Computed values

polar Pca2₁ phase of HfO2 with 3.12 cat.% Be and compensating vacancies on 1.56% of O sites, film orientation (111), biaxial strain 0%, alloy model: one Hf31BeO63 SQS, domain state: single, tensor axes: 1 = long axis, 3 = P direction from the fluorite reference | LDA (remark: not checked against measurements) | out-of-plane d33,f of a substrate-clamped film -1.28 pm/V
polar Pca2₁ phase of HfO2 with 3.12 cat.% Sr and compensating vacancies on 1.56% of O sites, film orientation (001), biaxial strain -3%, alloy model: one Hf31SrO63 SQS, domain state: single, tensor axes: 1 = long axis, 3 = P direction from the fluorite reference | PBEsol (remark: not checked against measurements; functionals disagree widely) | out-of-plane d33,f of a substrate-clamped film -1.30 pm/V